DFT results

Pt3TeS3Se2 [P3m1] | HSEsol | density of states within about 0.2 eV of the Fermi energy: 0.049 states/eV per atom
RhCu2Al4 [R-3m] | r2SCAN+SOC | density of states within about 0.2 eV of the Fermi energy: 0.419 states/eV per atom
Mg3Au3Ge [R-3m] | AM05 | density of states within about 0.2 eV of the Fermi energy: 0.333 states/eV per atom
NbMo2RuN4 [P3m1] | DFT-PBEsol | density of states within about 0.2 eV of the Fermi energy: 0.525 states/eV per atom | G_H: 149.4 GPa | Young's modulus (Voigt–Reuss–Hill average): 386.0 GPa | single-crystal elastic constant C11: 515.7 GPa | single-crystal elastic constant C12: 216.0 GPa | single-crystal elastic constant C13: 177.6 GPa